DFT results

Compound & System & Method & Remark & Result \\
\hline
amorphous HfO2 with 6.7 OH/nm² & diethylzinc adsorbed on a full inhibitor layer of butanethiol (bound by BuSH + OH* → C4H9S* + H2O; 3.3 per nm²), less one molecule per cell,, surface cell area 1.19 nm² & transition-state theory on ωB97M-V//r2SCAN+rVV10 & not checked against measurements; one patch of a glass that a learned potential made; with estimated vibrations & molecular desorption activation energy from the local Arrhenius slope at 250 °C 0.69 eV; base-10 logarithm of the rate constant for desorption of the intact molecule in s⁻¹ at 150 °C 8.7; base-10 logarithm of the rate constant for desorption of the intact molecule in s⁻¹ at 250 °C 10.3; base-10 logarithm of the rate constant for desorption of the intact molecule in s⁻¹ at 350 °C 11.4 \\
clean (100) surface of TiN & tricarbonyl(trimethylenemethane)ruthenium adsorbed on a full inhibitor layer of trimethoxy(phenyl)silane (bound by SiPh(OMe)3 → SiC8H11O2* + CH3O*; 1.1 per nm²), surface cell area 1.78 nm² & transition-state theory on r2SCAN+rVV10 & not checked against measurements; the adsorbed precursor has a lower state, perhaps behind a barrier; with estimated vibrations & molecular desorption activation energy from the local Arrhenius slope at 250 °C 0.87 eV; log10 of the prefactor of molecular desorption in s⁻¹ at 250 °C 19.7; base-10 logarithm of the rate constant for desorption of the intact molecule in s⁻¹ at 150 °C 9.3; base-10 logarithm of the rate constant for desorption of the intact molecule in s⁻¹ at 250 °C 11.3; base-10 logarithm of the rate constant for desorption of the intact molecule in s⁻¹ at 350 °C 12.6 \\